Dy2 O1 S2 [Pnma], V_O center, in the growth regime where the defect forms most readily by r²SCAN with HSE06 band edges (remark: further charges may be stable) -> formation energy with Fermi level in mid gap -0.30 eV
tantalum vanadium telluride (TaVTe₃) [C2/m] by r²SCAN+rVV10 -> exfoliation energy 22.0 meV/Å², exfoliation energy 78 meV/atom, layer work function 4.69 eV, layer thickness between outermost nuclei 5.01 Å, layer spacing in the crystal 7.31 Å
monoclinic ZrO2 [P21/c], Ti on Zr's site next to a vacancy of Zr by HSE (remark: Ti_Zr–v_Zr can rearrange into a lower defect; v_Zr can rearrange into a lower defect) -> binding energy (positive if they attract) (Ti_Zr(0) + v_Zr(-4) → Ti_Zr–v_Zr(-4)) 0.60 eV
Heusler Rh2CuSn [Fm-3m], (111) surface, ending in Rh over Sn by r²SCAN -> work function 4.46 eV
As6 O24 Sr1 Zr4 [R3̄], Li_Sr center by r²SCAN with HSE06 band edges -> emission width at 300 K (electron capture at charge 0) 0.83 eV
chromium rhodium nitride (Cr₃RhN) [Pm3̄m], (100) slab, CrRh-terminated, with Cr₂N beneath by r²SCAN -> work function 4.06 eV
Ag2 C2 Ca1 O6 [R3̄], (011̄8) slab, O-terminated, with AgO beneath, from the bulk band edges by r²SCAN -> electron affinity 3.82 eV
DyMo₆S₈ Chevrel phase, (101̄1) slab, terminated by half a layer of Dy, with S beneath by r²SCAN -> outer atoms move out from slab middle (Dy) -1.74 Å
Bi2 Fe1 O8 Sb1 [Cmmm] by r²SCAN -> sizes of spin moments (with spin-orbit coupling, Fe) 3.71 μB
strontium nickel niobate [P3̄m1], (011̄2) slab, terminated by half a layer of O, with SrNbO beneath by r²SCAN+U -> outer atoms move out from slab middle (O) 0.31 Å
yttrium chromite [Pnma], (001) slab, terminated by 2 O, with O beneath, from the bulk band edges by HSE -> electron affinity 1.65 eV
iron aluminum germanide (Fe₄Al₃Ge) [P4/mmm], (001) slab, terminated by half a layer of Ge, with Fe beneath by r²SCAN -> work function 5.03 eV